DFT results

Within r2SCAN+U, MnSb<sub>2</sub>F<sub>12</sub> (space group R-3) is found to have a largest atomic moment of 4.29 μB, a magnetisation of 0.00 T and a lead of parallel spins over the best other order of -1.2 meV per magnetic atom.
Within r2SCAN, MgNi<sub>3</sub> (space group I4/mmm) is found to have a largest atomic moment of 0.74 μB, a magnetisation of 0.38 T, a size of the spin polarisation at Fermi level of 63 % and a lead of parallel spins over the best other order of 36 meV per magnetic atom.
Ba<sub>2</sub>CuUO<sub>6</sub> (space group I4/m) was studied in r2SCAN, where its largest atomic moment equals 0.64 μB, its magnetisation equals 0.00 T and its lead of parallel spins over the best other order equals -2 meV per magnetic atom.
Within r2SCAN, Ti<sub>4</sub>Be<sub>4</sub>Al (space group Immm) is found to have a largest atomic moment of 0.40 μB, a magnetisation of 0.13 T, a size of the spin polarisation at Fermi level of 8 % and a lead of parallel spins over the best other order of 0.1 meV per magnetic atom.
hexagonal P₃UZn₃ (space group P6₃/mmc, no. 194) was studied in PBE, where its largest atomic moment equals 2.28 μB, its magnetisation equals 0.25 T, its size of the spin polarisation at Fermi level equals 76 % and its lead of parallel spins over the best other order equals 0.0 meV per magnetic atom.
Within r2SCAN, EuNiAs (space group P63/mmc) is found to have a largest atomic moment of 6.70 μB, a magnetisation of 1.28 T, a size of the spin polarisation at Fermi level of 79 % and a lead of parallel spins over the best other order of 6 meV per magnetic atom.
NbWI<sub>2</sub>Cl<sub>4</sub> (space group P-1) was studied in r2SCAN+U+rVV10, where its largest atomic moment equals 1.71 μB, its magnetisation equals 0.00 T and its lead of parallel spins over the best other order equals -21 meV per magnetic atom.
Within r2SCAN, CuFeGaO<sub>4</sub> (space group C2/c) is found to have a largest atomic moment of 3.88 μB, a magnetisation of 0.00 T and a lead of parallel spins over the best other order of -2.7 meV per magnetic atom.
Within r2SCAN, ThUN<sub>2</sub> (space group I4<sub>1</sub>/amd) is found to have a largest atomic moment of 1.65 μB, a magnetisation of 0.00 T, a size of the spin polarisation at Fermi level of 0.0 % and a lead of parallel spins over the best other order of -20 meV per magnetic atom.
Within r2SCAN, TlMn<sub>3</sub>Te<sub>4</sub> (space group P6<sub>3</sub>/mmc) is found to have a largest atomic moment of 4.34 μB, a magnetisation of 0.23 T, a size of the spin polarisation at Fermi level of 68 % and a lead of parallel spins over the best other order of -22 meV per magnetic atom.
Within PBE, CeTaO4 (space group Cmc21) is found to have a largest atomic moment of 0.91 μB, a magnetisation of 0.14 T, a size of the spin polarisation at Fermi level of 95 % and a lead of parallel spins over the best other order of 1 meV per magnetic atom.
Within r2SCAN+rVV10, LiVF<sub>3</sub> (space group Fddd) is found to have a largest atomic moment of 2.15 μB, a magnetisation of 0.00 T and a lead of parallel spins over the best other order of -164 meV per magnetic atom.
Within r2SCAN+rVV10, AlV3O6 (space group R3) is found to have a largest atomic moment of 1.46 μB and a magnetisation of 0.00 T.
Within PBE, Co<sub>2</sub>MoCl<sub>7</sub> (space group Cmcm) is found to have a largest atomic moment of 2.23 μB and a magnetisation of 0.00 T.
LaU2Sb3S3 (space group P4/nmm) was studied in r2SCAN, where its largest atomic moment equals 2.55 μB, its magnetisation equals 0.29 T, its size of the spin polarisation at Fermi level equals 69 % and its lead of parallel spins over the best other order equals 4 meV per magnetic atom.
Ni9O10 (space group C2/m) was studied in r2SCAN+U, where its largest atomic moment equals 1.66 μB, its magnetisation equals 0.00 T and its lead of parallel spins over the best other order equals -64.1 meV per magnetic atom.
Within r2SCAN, MgFeCo<sub>2</sub> (space group Fm-3m) is found to have a largest atomic moment of 2.91 μB, a magnetisation of 1.28 T, a size of the spin polarisation at Fermi level of 64 % and a lead of parallel spins over the best other order of 103 meV per magnetic atom.
Within r2SCAN+U, Sr<sub>2</sub>LuUO<sub>6</sub> (space group P2<sub>1</sub>/c) (remark: the magnetic order is undecided) is found to have a largest atomic moment of 0.90 μB, a magnetisation of 0.08 T and a lead of parallel spins over the best other order of 0.0 meV per magnetic atom.
Within r2SCAN+U, Ba<sub>4</sub>Fe<sub>3</sub>TiO<sub>12</sub> (space group Im-3) is found to have a largest atomic moment of 3.37 μB, a magnetisation of 0.56 T and a lead of parallel spins over the best other order of 27 meV per magnetic atom.
LiCo<sub>2</sub>Ga (space group Fm-3m) was studied in PBE, where its largest atomic moment equals 0.67 μB, its magnetisation equals 0.31 T, its size of the spin polarisation at Fermi level equals 76 % and its lead of parallel spins over the best other order equals 21 meV per magnetic atom.
AgRuF<sub>8</sub> (space group P4/nmm) was studied in PBE, where its largest atomic moment equals 1.10 μB, its magnetisation equals 0.12 T, its size of the spin polarisation at Fermi level equals 90 % and its lead of parallel spins over the best other order equals 0.0 meV per magnetic atom.
CuMn<sub>4</sub>AsTe<sub>3</sub> (space group P222<sub>1</sub>) was studied in r2SCAN+rVV10, where its largest atomic moment equals 4.05 μB, its magnetisation equals 0.00 T and its lead of parallel spins over the best other order equals -371 meV per magnetic atom.
BaEu<sub>2</sub>Au<sub>2</sub>Sb<sub>2</sub> (space group Immm) was studied in PBE, where its largest atomic moment equals 6.77 μB, its magnetisation equals 0.75 T, its size of the spin polarisation at Fermi level equals 84 % and its lead of parallel spins over the best other order equals 4 meV per magnetic atom.
NiMnF<sub>6</sub> (space group Fm-3m) was studied in HSE06, where its largest atomic moment equals 2.56 μB, its magnetisation equals 0.54 T and its lead of parallel spins over the best other order equals 27 meV per magnetic atom. In the lab, NiMnF6 (phase not stated) shows a saturation moment per atom of 0.569 μB (4.2 K).
Within r2SCAN, Fe2Si (space group Cmcm) is found to have a largest atomic moment of 2.64 μB, a magnetisation of 1.52 T, a size of the spin polarisation at Fermi level of 54 % and a lead of parallel spins over the best other order of 6 meV per magnetic atom.
Within r2SCAN+U, Cs2Co2O5 (space group Cccm) is found to have a largest atomic moment of 2.78 μB, a magnetisation of 0.00 T and a lead of parallel spins over the best other order of -468 meV per magnetic atom.
Within PBE, ScMnCo<sub>4</sub> (space group F-43m) is found to have a largest atomic moment of 3.59 μB, a magnetisation of 1.38 T, a size of the spin polarisation at Fermi level of 78 % and a lead of parallel spins over the best other order of 82 meV per magnetic atom.
Within r2SCAN+U, bismuth manganite (space group C2/c) is found to have a largest atomic moment of 3.42 μB. When BiMnO3 (monoclinic perovskite, C2) is measured, the ordered moment is 3.2 μB (for Mn, 20 K, neutron powder diffraction).
Ni<sub>7</sub>O<sub>8</sub> (space group C2/m) was studied in r2SCAN+U, where its largest atomic moment equals 1.67 μB, its magnetisation equals 0.33 T, its size of the spin polarisation at Fermi level equals 100 % and its lead of parallel spins over the best other order equals -53 meV per magnetic atom.
Within r2SCAN, rubidium copper trichloride (space group I4/mcm) is found to have a largest atomic moment of 0.43 μB, a magnetisation of 0.00 T and a lead of parallel spins over the best other order of -45.5 meV per magnetic atom.
Co2PtO6 (space group P-31m) was studied in r2SCAN, where its largest atomic moment equals 0.85 μB, its magnetisation equals 0.00 T and its lead of parallel spins over the best other order equals -84 meV per magnetic atom.
Within r2SCAN+U, K2FeVBr6 (space group P21/c) is found to have a largest atomic moment of 3.65 μB, a magnetisation of 0.29 T and a lead of parallel spins over the best other order of 1 meV per magnetic atom.